DFT results

Crystal, Case, Method, Result
hydrogen-terminated silicon (111) with one Si-H bond per top-layer atom, "etch step (*Si)SiH2(OH) + H2O(g) → *SiH + SiH2(OH)2(g) (H2O breaking the last Si-Si back bond), periodic slab with a lateral area of 1.15 nm²", r2SCAN+rVV10, Si-O distance at the transition state (a bond that the reaction forms) 1.83 Å; Si-H distance at the transition state (a bond that the reaction forms) 2.27 Å; oxygen–hydrogen separation in the transition state for the bond that breaks 1.01 angstrom; TS bond distance of the Si–Si bond cleaved in the reaction 2.96 angstrom; lower bound for the imaginary wavenumber at the transition state 218 cm⁻¹
(101) surface of α-cristobalite SiO₂ with a single-silanol density of 4.9 nm⁻², "etch step (*O)3Si(SH) + H2O(g) → (*O)2Si(OH)(SH) + *OH (H2O breaking the Si-O back bond), periodic slab with a lateral area of 1.63 nm²", r2SCAN+rVV10, Si-O distance at the transition state (a bond that the reaction forms) 1.82 Å; O-H distance at the transition state (a bond that the reaction forms) 1.05 Å; oxygen–hydrogen separation in the transition state for the bond that breaks 1.44 angstrom; silicon–oxygen separation in the transition state for the bond that breaks 1.85 angstrom; lower bound for the imaginary wavenumber at the transition state 246 cm⁻¹